r2SCAN+rVV10 run on Nb4SiC3 [P63/mmc] finished: magnetic moment per atom = 0.00 Bohr magnetons per atom
r2SCAN+rVV10 run on In2SnSe4 [Pnma] finished: magnetic moment per atom = 0.00 Bohr magnetons per atom
optB86b-vdW run on HfTeSe [P3m1] finished: magnetic moment per atom = 0.00 Bohr magnetons per atom
vdW-DF-cx run on α-MoGe2 finished: magnetic moment per atom = 0.00 Bohr magnetons per atom
r²SCAN run on ScTi2N3 [C2/m] finished: magnetic moment per atom = 0.00 Bohr magnetons per atom
HSE06 run on MgB2C2 [Pnnm] finished: magnetic moment per atom = 0.00 Bohr magnetons per atom
r²SCAN run on MgHfN2 [I4_1/amd] finished: magnetic moment per atom = 0.00 Bohr magnetons per atom
r²SCAN run on SrP8 [P-1] finished: magnetic moment per atom = 0.00 Bohr magnetons per atom
r²SCAN run on Y2Cu2Cd [Cmmm] finished: magnetic moment per atom = 0.00 Bohr magnetons per atom
HSE06 run on BaGa12O19 [P6_3mc] finished: magnetic moment per atom = 0.00 Bohr magnetons per atom
r²SCAN run on CoIr [P-6m2] finished: magnetic moment per atom = 1.30 Bohr magnetons per atom
r2SCAN+rVV10 run on CaHg4 [I4/m] finished: magnetic moment per atom = 0.00 Bohr magnetons per atom